DFT results

crystal & case & functional & remark & result \\
\hline
amorphous form of InGaZnO$_4$ & In atom (bonded to 6 O at 2.10 to 2.24 Å), pristine, quenched model 3 & LAK on r2SCAN geometries & such values missed their lab check, which had only other elements; a learned potential made the glass & ¹¹⁵In nuclear quadrupole coupling constant (C_Q) -141 MHz \\
a-InGaZnO (In:Ga:Zn = 2:1:1) & In atom (bonded to 5 O; to 6 O without the defect; 2.39 Å from the defect) at an O vacancy (charge 0; the missing O was bonded to 4 In; nearest metals In at 1.7 Å, In at 1.9 Å, In at 2.4 Å, In at 2.7 Å and In at 3.6 Å) & r²SCAN & such values missed their lab check, which had only other elements; a learned potential made the glass; the sign means little, as η is near 1 & ¹¹⁵In nuclear quadrupole coupling constant (C_Q) 325 MHz; η (EFG) 0.93 \\